Calculations on the point defect Sc_Mg in Mg2Si in Fm-3m, No. 225 with r2SCAN with HSE06 band edges (remark: further charges may be stable) yield a transition level ε(1+/0) measured from the VBM of 0.55 eV and a donor ionization energy (1+/0) of 0.01 eV.